First-principles data

Crystal  Space group  Case  Functional  Remark  Result
aqueous cleavage of the Si-H bond of Si(OH)-H on an edge of a ten-atom cage cut from silicon and capped with H, as on a (100) face (a cluster model of silicon) by HF2⁻  -  extra explicit waters: 3, etchant: 1 M, mechanism: associative  r²SCAN-D4/SMD//B3LYP-D4  this method missed its lab check; the change with temperature is unreliable  log10 of the Eyring rate per bond in s⁻¹ (80 °C, 1 mol/L of etchant) 2.7
gas-phase reaction [AlMe2(vinyl)]2 → 2 AlMe2(vinyl)  -  -  a collision-limit estimate on ωB97M(2)//PBE0-D3(BJ)  not checked against measurements  log10 of an upper bound on the high-pressure rate constant in s⁻¹ (200 °C) 8.7; log10 of an upper bound on the high-pressure rate constant in s⁻¹ (300 °C) 10.7; log10 of an upper bound on the high-pressure rate constant in s⁻¹ (400 °C) 12.0
amorphous InGaZnO_x (In/Ga/Zn molar ratio 1/2/1)  -  Ga atom (neighbours O at 1.80, 1.88, 1.88 and 1.89 Å; nearest metal Ga at 2.90 Å; 2.35 Å from the defect) at an O vacancy holding two H (charge +1; as H2; the missing O was bonded to 2 In, 1 Ga and 1 Zn; nearest metals Zn at 2.3 Å, In at 2.3 Å, In at 2.5 Å, Ga at 2.5 Å and In at 3.3 Å)  r²SCAN  a learned potential made the glass; this form is never the stable one in HSE06  net s spin on the atom (in its PAW sphere) 0.004 electrons; net p spin on the atom (in its PAW sphere) 0.004 electrons; net d spin on the atom (in its PAW sphere) 0.003 electrons
tetragonal (P42/nmc) HfO2:Sc with Sc at a cation-site fraction of 6.25% and compensating V_O at an O-site fraction of 1.56%  -  coherent with the (111) plane of the polar phase at -1% biaxial strain, in its own most stable orientation, one SQS supercell (Hf30Sc2O63)  r²SCAN+rVV10  not checked against measurements; the tetragonal cell is distorted, and is tetragonal only on average  shortest edge of the pseudocubic cell 5.072 Å; middle edge of the pseudocubic cell 5.076 Å; longest edge of the pseudocubic cell 5.142 Å
Σ3 (22-1)/(001) asymmetric tilt boundary with a [1-10] tilt axis in diamond-structured Ge  -  -  r²SCAN  -  radius of the largest interstitial hole, to the nearest nucleus 3.07 Å
amorphous InGaZnO_x (In/Ga/Zn molar ratio 1/1/2)  -  Zn atom (bonded to 4 O; 3.52 Å from the defect) at interstitial H (charge -1; as H on metal; nearest metals Zn at 1.6 Å, Zn at 1.9 Å, Zn at 2.6 Å, Ga at 2.8 Å and Zn at 3.2 Å)  r²SCAN  such values missed their lab check; a learned potential made the glass; usually not the lowest form at this charge  quadrupole coupling C_Q of ⁶⁷Zn 26.3 MHz; field-gradient asymmetry η 0.18
cyclo[CCCHCHCHCH]_ad + O_ad → cyclo[CCCCHCHCH]_ad + OH_ad on the (111) surface of Ir  -  -  rev-vdW-DF2  -  C-H distance in the transition state (breaking bond) 1.42 Å; H-O distance in the transition state (forming bond) 1.27 Å; magnitude of the transition state's imaginary frequency (rigid slab) 1534 cm-1; net Bader charge on the adsorbate in the transition state -0.95 e; zero-point correction to the forward barrier -0.17 eV
gaseous ZnH(NEt2)  -  name: (diethylamido)hydridozinc  ωB97M-V without VV10//ωB97X-D3(BJ)  not checked against measurements  mean static electronic polarizability 13.0 Å³
B2 adsorbed on Al/Sc-terminated Al3Sc(111)  -  -  optB88-vdW//rev-vdW-DF2  the same calculation in rev-vdW-DF2 missed its lab check; the surface itself rearranges; an adsorbed atom has sunk below the surface  formation energy (against BH3(g) and H2(g)) -1.40 eV
Mo(C6H6)(NH3) on Mo/N-terminated β-Mo2N(001)  -  -  optB88-vdW//rev-vdW-DF2  the same calculation in rev-vdW-DF2 missed its lab check; close to its periodic image, so may depend on the cell's size; some starts fell apart, so it may be short-lived  formation energy (against Mo(s), CH4(g), NH3(g) and H2(g)) 4.77 eV
InGaZnO4  P2/m  S on O's site, Ga and Zn ordered in rows, charge +1, spin 1/2, on the O site with 2 Ga and 2 Zn at a mean 2.03 Å, about Cs symmetry, nucleus: Zn with 4 O at 1.91 to 2.02 Å and 1 S at 2.46 Å, 2.46 Å from the atom with the most spin  DD-PBE0 on HSE06 geometries  this charge is never the stable one  quadrupole coupling eQVzz/h of ⁶⁷Zn -7.50 MHz; net spin on the atom (in its Voronoi cell) 0.041 electrons
gas-phase reaction [V(OiPr)4]2 → 2 V(OiPr)4  -  -  ωB97M(2)//PBE0-D3(BJ)  not checked against measurements; a ground state's spin is unsure  dissociation enthalpy at 298 K 109.8 kJ/mol